Computed values

beta-GaAlO₃ (110), 5.8 Å film by GGA-PBEsol => mean nearest-neighbor separation 1.802 Å, vertical distance between the film's topmost and bottommost nuclei 4.934 Å, shortest interatomic distance 1.773 Å